When a sheet of ScTaS4 [P2/m] (3 layers) is calculated with HSE06+D3, the computed minimum vertical band gap is 0.760 eV. We ran PBEsol+SOC on a Ga2PAs(100) slab [Pca21] (10.2 Å thick) and found that its ionisation energy is 4.96 eV. When Mo2W5Ta5 [C2/m] is calculated with r²SCAN+D3(BJ)-ATM, the average DOS within approximately ±0.4 eV of the Fermi level is 0.560 states/eV per atom. When Ru2Cl5I [Amm2] is calculated with DFT-HSE06 (remark: doubtful: the result may owe much to the strain of another method's geometry), the average DOS within approximately ±0.4 eV of the Fermi level is 0.408 states/eV per atom. When a TaTi2Si6(001) slab [C222] (13.1 Å thick) is calculated with r²SCAN+SOC, the specific surface energy is 2.08 J m⁻². When a Zn dopant on a Co site (site 2 of 3) in CuCo5Ti6 [Immm] (substituted fraction x = 1/10) is calculated with DFT-r2SCAN, the average DOS within approximately ±0.4 eV of the Fermi level is 0.735 states/eV per atom, the spin polarization near the Fermi level is 41.26 %, the total spin moment per cell is 6.546 μB and the largest atomic spin magnetic moment is 1.497 μB. When an Au6Ca2Sb(10-10) slab [P-3m1] (11.0 Å thick) is calculated with r²SCAN+rVV10, the average DOS within approximately ±0.2 eV of the Fermi level is 0.330 states/eV per atom. When a neutral Se-site vacancy (site 2 of 3) in Zn4SSe3 [P3m1] (32-atom supercell, referenced to the pure elements) is calculated with DFT-r2SCAN, the defect formation energy is 3.91 eV. When MoNbZrN3 [P-3m1] is calculated with DFT-HSE06, the average DOS within approximately ±0.4 eV of the Fermi level is 0.328 states/eV per atom. When a Nd2LiO3H(010) slab [Immm] (5.5 Å thick) is calculated with DFT-PBEsol, the magnetic moment is 0.86 Bohr magnetons per atom. We ran r²SCAN+D3(BJ)-ATM on a Zr5Sc4(110) slab [I4/mmm] (13.5 Å thick) and found that its work function is 3.14 eV. When a neutral O self-interstitial in IrLi6KO6 [R-3m] (28-atom supercell, referenced to the pure elements) is calculated with DFT (LDA) (remark: doubtful: it includes the strain energy of another functional's geometry), the defect formation energy is 0.24 eV. We ran HSE03 on a HgPdCs2Cl6(100) slab [I4/mmm] (14.8 Å thick) and found that its ionisation energy is 6.92 eV. When Lu3LaTe2SeS [Pm] is calculated with DFT-PBEsol, the incompressibility is 78 GPa. We ran WC on Cl substituting for S in Cs2PdS2 [Immm] (1 in 14) (remark: doubtful: it includes the strain energy of another functional's geometry) and found that its substitutional energy is -0.05 eV. We ran DFT-HSE06 on SmB2C2 [P4/mbm] and found that its magnetic moment is 1.12 Bohr magnetons per atom.